{"compound": "K4SiSe4", "space_group": "P42/nmc, #137", "method": "r²SCAN+rVV10", "VB1–VB2 splitting [eV]": 0.00}
{"compound": "Cu2Fe2Sr3As4", "space_group": "P2/c, #13", "method": "r2SCAN", "nearest-neighbour bond length d(Cu–As) [Å]": 2.41, "nearest-neighbour bond length d(Fe–As) [Å]": 2.42, "nearest-neighbour bond length d(Sr–As) [Å]": 3.09}
{"compound": "Tl2TeSe3", "space_group": "C2/c", "method": "r²SCAN+rVV10", "occupation n_4p per Se atom": 4.4, "occupied Se 4p band centre relative to E_F [eV]": -2.63}
{"compound": "Au4Sr2GeSb3", "space_group": "P-4m2, #115", "method": "r²SCAN+rVV10", "principal EFG component V_zz at the Sr site [×10²¹ V/m²]": 1.22, "η_Q(Sr)": 0.39, "size of the Sr NMR quadrupolar coupling C_Q [MHz]": 9.00, "Sr NQR frequency ν_NQR (highest line) [MHz]": 1.48, "principal EFG component V_zz at the Ge site [×10²¹ V/m²]": -12.5, "η_Q(Ge)": 0.00}
{"compound": "Cr2RhC", "space_group": "R3m", "method": "r2SCAN", "absorption cross section per particle volume (C_abs/V) for a small sphere immersed in water, 400 to 700 nm [μm²/μm³]": 11, "absorption cross section per particle volume (C_abs/V) for a small sphere immersed in water, 700 to 1350 nm [μm²/μm³]": 2.8}
{"compound": "La4Si2Sb", "space_group": "I-42d", "method": "r2SCAN", "principal EFG component V_zz at the Sb site [×10²¹ V/m²]": 7.18, "η_Q(Sb)": 0.00, "size of the Sb NMR quadrupolar coupling C_Q [MHz]": 94.3, "Sb NQR frequency ν_NQR (highest line) [MHz]": 28.3}
{"compound": "RhPt5B3", "space_group": "C2/m", "method": "r2SCAN", "occupation n_4d per Rh atom": 8.3, "occupied Rh 4d band centre relative to E_F [eV]": -2.55, "occupation n_5d per Pt atom": 8.9, "occupied Pt 5d band centre relative to E_F [eV]": -3.78, "occupation n_2p per B atom": 2.5, "occupied B 2p band centre relative to E_F [eV]": -5.52}
{"compound": "PtNiSb4", "space_group": "P2/m, #10", "method": "r2SCAN", "occupation n_5p per Sb atom": 3.3, "occupied Sb 5p band centre relative to E_F [eV]": -3.52}
{"compound": "AgCuPSe4", "space_group": "I-4", "method": "r²SCAN+rVV10", "shear modulus [GPa]": 6.7, "Young's modulus (Y) [GPa]": 18.8, "Poisson's ratio (μ)": 0.41, "mass per unit volume [g cm⁻³]": 5.06, "modulus of hydrostatic compression [GPa]": 34.1, "universal anisotropic index": 2.8}
{"compound": "AlV4C2P", "space_group": "P-6m2, #187", "method": "r2SCAN", "nearest-neighbour bond length d(V–C) [Å]": 2.01, "nearest-neighbour bond length d(V–P) [Å]": 2.38, "nearest-neighbour bond length d(V–Al) [Å]": 2.74}
{"compound": "Pt2Mg4LaSr", "space_group": "Amm2, #38", "method": "r2SCAN", "reflectivity for light of wavelength 450 nm [%]": 52, "reflectivity for light of wavelength 550 nm [%]": 59, "reflectivity for light of wavelength 633 nm [%]": 60, "reflectivity for light of wavelength 650 nm [%]": 59}
{"compound": "DyTlSiS4", "space_group": "P21/m, #11", "method": "r²SCAN+rVV10", "Bader volume averaged over Tl sites [Å3]": 30.1, "Bader volume averaged over Dy sites [Å3]": 15.8, "Bader volume averaged over Si sites [Å3]": 5.3, "Bader volume averaged over S sites [Å3]": 29.0}